Computed values

According to r2SCAN, ZrLi$_2$P$_2$ in P$\bar{3}$m1, no. 164 has a D$_{calc}$ of 3.25 g/cm^3, a decomposition energy ΔE$_d$ (compound minus competing phases) of -23 meV atom⁻¹ and a cohesive energy (E$_{coh}$) of 4.21 eV atom⁻¹.

At the r2SCAN level, SrHgTi2O6 in R3 shows a D$_{calc}$ of 6.80 g/cm^3, a decomposition energy ΔE$_d$ (compound minus competing phases) of 47 meV atom⁻¹ and a cohesive energy (E$_{coh}$) of 5.63 eV atom⁻¹.

According to r2SCAN, BiMg$_2$K$_2$Sb$_2$ in P4/nmm, no. 129 has a D$_{calc}$ of 4.09 g/cm^3, a decomposition energy ΔE$_d$ (compound minus competing phases) of 75 meV atom⁻¹, a cohesive energy (E$_{coh}$) of 2.35 eV atom⁻¹ and a DOS at E$_F$ of 0.42 per eV per atom.

At the r2SCAN+D4 level, La$_2$GeI$_2$ in P$\bar{3}$m1, no. 164 shows a D$_{calc}$ of 5.24 g/cm^3 and a decomposition energy ΔE$_d$ (compound minus competing phases) of -19 meV atom⁻¹.

According to r2SCAN, TaCsO$_3$ in R3m, no. 160 has a D$_{calc}$ of 8.12 g/cm^3.

At the r2SCAN level, NbLiS$_2$ in R3m, no. 160 shows a D$_{calc}$ of 4.29 g/cm^3, a decomposition energy ΔE$_d$ (compound minus competing phases) of 14 meV atom⁻¹ and a cohesive energy (E$_{coh}$) of 4.97 eV atom⁻¹.

According to r2SCAN, RhSrP in P6$_3$/mmc, no. 194 has a D$_{calc}$ of 5.71 g/cm^3, a cohesive energy (E$_{coh}$) of 4.58 eV atom⁻¹ and a DOS at E$_F$ of 0.958 per eV per atom.

At the r2SCAN+rVV10 level, CsCl-type ThSe shows a D$_{calc}$ of 10.64 g/cm^3, a decomposition energy ΔE$_d$ (compound minus competing phases) of 148 meV atom⁻¹, a cohesive energy (E$_{coh}$) of 6.12 eV atom⁻¹ and a DOS at E$_F$ of 0.40 per eV per atom. In experiments on ThSe (NaCl type, Fm-3m), the density is 10.18 g/cm³ (X-ray density, X-ray diffraction).

At the r2SCAN level, HfSrRb$_2$O$_4$ in Pc, no. 7 shows a D$_{calc}$ of 4.59 g/cm^3, a decomposition energy ΔE$_d$ (compound minus competing phases) of 66 meV atom⁻¹ and a cohesive energy (E$_{coh}$) of 5.33 eV atom⁻¹.

According to PBEsol, Zr6PdPb2 in P-62m has a D$_{calc}$ of 8.99 g/cm^3 and a DOS at E$_F$ of 0.94 per eV per atom.

According to vdW-DF3-opt2, CsNb2Te4 in Pmm2 has a D$_{calc}$ of 5.94 g/cm^3, a decomposition energy ΔE$_d$ (compound minus competing phases) of 23 meV atom⁻¹ and a DOS at E$_F$ of 0.57 per eV per atom.

According to r2SCAN, Al$_2$Pt$_2$Ca in I4/mmm, no. 139 has a D$_{calc}$ of 8.59 g/cm^3, a decomposition energy ΔE$_d$ (compound minus competing phases) of -23 meV atom⁻¹, a cohesive energy (E$_{coh}$) of 5.23 eV atom⁻¹ and a DOS at E$_F$ of 0.39 per eV per atom.